Simulation summary

With r²SCAN+rVV10, we obtain for ZnRh2SiS6 in Imma a D_calc of 4.65 g/cm³, an E_hull (compound itself excluded from the hull) of -8 meV/atom and a crystal binding energy relative to isolated atoms of 4.41 eV atom⁻¹.
Calculations on Mn5V7C4 in P4/mmm, No. 123 with GGA-PBEsol yield a volume per atom of 10.2 Å3/atom.